bare gold (111) facet, etch step HBr(g) → Br (on 3 Au) + H (on 1 Au) (HBr breaking its H-Br bond), periodic surface cell, 1.16 nm² in area by transition-state theory on RPBE//r²SCAN+rVV10 (remark: not checked against measurements) => log10 of the rate in s⁻¹ at which a free site reacts over the barrier with the gas at 1 Torr, 25 °C -7.8, log10 of the rate in s⁻¹ at which a free site reacts over the barrier with the gas at 1 Torr, 250 °C -3.2, log10 of the rate in s⁻¹ at which a free site reacts over the barrier with the gas at 1 Torr, 600 °C -0.6
hydroxyl-covered monoclinic ZrO$_{2}$(-111) with a bridging OH density of 4.5 × 10¹⁴ cm⁻², C atom (bonded to 2 C and O) of intact adsorbed acetylacetone (enol), adsorbed at an areal density of 0.75/nm² by r²SCAN ΔSCF on r²SCAN+rVV10 geometries (remark: its lab check passed, but had no case like this; at best metastable, as a reacted form is lower; a bond of the surface opens) => C 1s BE (vs. E$_{vac}$ of the adsorbate-free surface, one-point calibration to experiment) 291.56 eV
HF$_{2}$⁻ pathway for Si–O cleavage of the SiO_xN_y model cluster SiF$_{3}$-OSi(NH$_{2}$)$_{3}$ in water, 1 M etchant, 3 more waters treated explicitly, associative channel by PBE0-D3(BJ)/SMD//B3LYP-D4 (remark: this method missed its lab check) => Gibbs energy of the seventh transition state relative to the separated reactants (Si-O breaks, 25 °C) -6.5 kJ/mol, Gibbs free energy of the product complex relative to the separated reactants at 25 °C -47.1 kJ/mol
CNH* → CN* + H* on Al/Rh-terminated RhAl(110) by rev-vdW-DF2 => N-H bond length in the transition state (breaking bond) 1.52 Å, magnitude of the imaginary vibrational wavenumber at the saddle point, slab kept rigid 945 cm^-1, Q$_{ads}$^TS (Bader, net) -0.49 e, ZPE(TS) − ZPE(reactant state) -0.16 eV
(2H)_O in low-density a-InGaZnO$_{4}$ (density 5.24 g/cm³), Fermi level at E$_{c}$, μ referenced to ½E[O$_{2}$] and ½E[H$_{2}$] by r2SCAN (remark: a learned potential made the glass; not checked against measurements) => σ of the defect formation energy E^f over all sampled sites for q = +2 0.25 eV, σ of the defect formation energy E^f over all sampled sites for q = 0 0.27 eV
W (Im-3m), Ni diffusing by the vacancy mechanism, replacing tungsten, with a tungsten-site vacancy as its partner by RPBE on r²SCAN geometries (remark: not checked against measurements) => migration barrier in all three dimensions 1.57 eV, energy of the highest solute–vacancy exchange transition state above the lowest-energy solute–vacancy pair 0.69 eV, solute–vacancy binding energy (positive = attractive) 0.25 eV
NHNH_ads on rhodium (111) by detailed balance with unit sticking on rev-vdW-DF2 (remark: this method missed its lab check on binding energies) => log10 k$_{des}$ (s⁻¹) at 200 °C -3.7, log10 k$_{des}$ (s⁻¹) at 300 °C -0.1, log10 k$_{des}$ (s⁻¹) at 400 °C 2.4
polar orthorhombic (Pca21) HfO2, stress-free, uniform polarization reversal with oxygen crossing the cation planes, through Pbcm by PBEsol (remark: not checked against measurements) => polarization switching barrier 170.5 meV per formula unit, spontaneous polarization P$_{s}$ (half the switched charge along c) 67.7 μC/cm2
the aqueous reaction H3PO4 + Si(OH)(OSiH3)(NHSiH3)2 → SiH3(NH2) + Si(OH)(OSiH3)(NHSiH3)(OP(O)(OH)2), undissociated molecules at 1 mol/L in pure water, no explicit solvent by ωB97M-V/C-PCM//B3LYP-D4 (remark: checked against only a few measurements) => ΔG of reaction (25 °C) -32.4 kJ/mol
C-doped Si$_{3}$Ge (P-4m2, 6.25% of Ge sites substituted, 7.5×10²⁰ cm⁻³), ordered alloy phase, periodic dopants in the neutral charge state, lattice vectors of the r2SCAN-relaxed undoped host by r2SCAN (remark: not checked against measurements) => average relative lattice constant change expected on relaxing the supercell -0.697 %, relative change in lattice parameter c on relaxing the cell -0.746 %, basal-plane strain upon cell relaxation -0.672 %, dopant-induced linear strain normalized to dopant density -9.25 Å3, calculated shift in band-gap energy when only the dopants' lattice strain is included -0.043 eV
clean (111) surface of copper, tetrakis(tert-butoxo)hafnium adsorbed on a full inhibitor layer of butylphosphonic acid (bound by BuPO3H2 → PC4H10O3* + ½ H2; 5.4 per nm²), 1.48 nm² of surface per supercell by r²SCAN+rVV10 => closest-contact distance r$_{min}$ from adsorbate H to inhibitor H 2.22 Å, height of the precursor Hf atom above the topmost heavy atom of the undisturbed layer 4.6 Å, adsorbate net charge from Bader analysis 0.01 e
the gas-phase oxidative addition Ru(dmbd)(CO)2 + CH3CH2I → Ru(C2H5)(dmbd)I(CO)2, dmbd: 2,3-dimethylbutadiene by ωB97M-V//ωB97X-D3(BJ) (remark: this method missed its lab check on activation energies; backside and radical paths weren't searched) => singlet TS enthalpy relative to isolated reactants (T = 298 K) 54.1 kJ/mol
wurtzite CdS (P6$_{3}$mc), $\mathrm{Sb_{S}}$ by r²SCAN+rVV10 => Sb–S nearest-neighbour bond length for charge +3 2.51 Å, displacement of Sb from the lattice site in charge state +3 1.99 Å, Sb–Cd nearest-neighbour bond length for charge 0 2.71 Å, displacement of Sb from the lattice site in charge state 0 0.03 Å
fcc Ag, ($\mathrm{Ti_{Ag}}$–$\mathrm{V_{Ag}}$) defect complex, lowest-energy structure on the migration pathway by r2SCAN (remark: a rival form or path lies close; a doubtful electronic state; the same calculation in PBEsol missed its lab check) => relaxation volume ΔV$_{rel}$ -4.9 Å3
monoclinic (P21/c) HfO2 with Ni on 3.12% of the cation sites and compensating vacancies on 1.56% of the O sites, stress-free, one quasi-random Hf31NiO63 cell by r²SCAN+rVV10 (remark: not checked against measurements) => one third of the trace of the optical dielectric tensor 4.57
isolated Co⁰–Ru⁰ atom pair, pair energy minus the sum of the isolated-atom energies, lowest state found by scalar-relativistic ωB97M-V (remark: not checked against measurements) => interatomic potential at 0.3 Å 7662.9 eV, interatomic potential at 0.35 Å 5143.1 eV, interatomic potential at 0.4 Å 3570.7 eV, interatomic potential at 0.45 Å 2545.5 eV, interatomic potential at 0.5 Å 1866.5 eV, interatomic potential at 0.6 Å 1008.2 eV
the reaction C2* → 2 C* on Al/Ni-terminated NiAl(110) by rev-vdW-DF2 (remark: this method missed its lab check; a much lower path may exist) => activation energy from the adsorbed reactant 1.94 eV
wurtzite ZnO, $\mathrm{Mn_{Zn}}$, total spin moment of 3 μB in the +2 charge state and 4 μB in the +1 charge state by HISS (remark: such barriers missed their lab check, and real ones can be far lower) => classical barrier to hole trapping by the defect in charge state +1, from configuration-coordinate curves 0.20 eV
S-substituted Mo$_{3}$Si(110) (Si-terminated, one Si → S, site depth 3.2 Å) by rev-vdW-DF2 (remark: this method missed its lab check on pure metals) => S_Si defect formation energy with chemical potentials from gas-phase H$_{2}$S minus H$_{2}$ for S and the elemental solid for Si 2.06 eV
Al(N(CH$_{3}$)$_{2}$)2(SiH$_{3}$) + HN(CH$_{3}$)$_{2}$ product channel of the gas-phase Al(N(CH$_{3}$)$_{2}$)3 + SiH$_{4}$ reaction by PW6B95-D3(BJ)//ωB97X-D3(BJ) (remark: not checked against measurements) => 298 K reaction enthalpy 71.4 kJ/mol
gas-phase ion-pair dissociation e⁻ + NbF$_{5}$(PH$_{3}$) → NbF$_{4}$(PH$_{3}$)⁺ + F⁻ + e⁻ by ωB97M-V//ωB97X-D3(BJ) (remark: not checked against measurements) => thermochemical threshold E$_{th}$(0 K) 9.31 eV
cubic diamond (C), $\mathrm{Y_{C}}$, charge state -1, free-carrier scattering neglected, defect concentration 1 × 10²⁰ cm⁻³ by PBEsol (partly with r²SCAN force constants) + T-matrix and Boltzmann transport (remark: the same calculation in r2SCAN missed its lab check on dopants that give free carriers; from a small supercell, whose images affect the defect strongly) => average inverse relaxation time for phonon-defect scattering at 4 THz 210 ns⁻¹, average inverse relaxation time for phonon-defect scattering at 6 THz 26 ns⁻¹, average inverse relaxation time for phonon-defect scattering at 8 THz 34 ns⁻¹, average inverse relaxation time for phonon-defect scattering at 12 THz 94 ns⁻¹, average inverse relaxation time for phonon-defect scattering at 16 THz 180 ns⁻¹, average inverse relaxation time for phonon-defect scattering at 24 THz 140 ns⁻¹
Si3Ge (P-4m2) with Sb on 2.08% of the Ge sites (2.5×10²⁰ cm⁻³), ordered alloy, periodic array of neutral dopants, at the undoped r2SCAN lattice, no spin-orbit coupling by TASK on r²SCAN geometries (remark: not checked against measurements) => E$_{V}$(doped) − E$_{V}$(undoped) with the host cores aligned -0.014 eV, unfolded weight at the valence band edge E$_{v}$ 99 %, Sb character of the VBM 0.7 %, ΔE$_{C}$ on doping (host-core aligned) -0.064 eV, spectral weight P$_{Km}$(k) of the conduction band edge state 98 %, antimony character of the conduction band edge 2.6 %
Ti on W's site in free-standing monolayer 2H-WSe2 by HSE06 (remark: such sites, shapes and spins missed their lab check) => Bader charge of the Ti atom in charge state -1 1.59 e, total spin moment, charge state -2 0.0 μ_B, d(Ti–Se) to the nearest neighbour at q = -2 2.52 Å, Bader charge of the Ti atom in charge state -2 1.58 e